Simulation summary

Within r2SCAN ΔSCF on r2SCAN+rVV10 geometries, a surface Zr atom (bonded to 6 O, and to F of the adsorbate; 1.2 Å below the adsorbate-free surface's top heavy atom) beside intact adsorbed CF4 on pristine ($\bar{1}$11) facet of m-ZrO$_2$ (at a coverage of 0.75/nm²) (remark: its lab check passed, but had no case like this; less sure for a transition metal in a compound) is found to have a Zr 3d5/2 core-level shift with respect to the substrate line of 0.20 eV, a Zr 3d5/2 initial-state shift vs. the substrate line of 0.14 eV and a ΔBE_final(Zr 3d5/2) vs. substrate peak of 0.06 eV.